Computed values

compound  space group  functional  result
F₅HfNa  Pnma  r²SCAN  density 4.96 g/cm³; energy above competing phases 17 meV/atom; cohesive energy 5.50 eV/atom
AgGe2SbTe4  Cmmm  r2SCAN+rVV10  calculated band gap 0.0 eV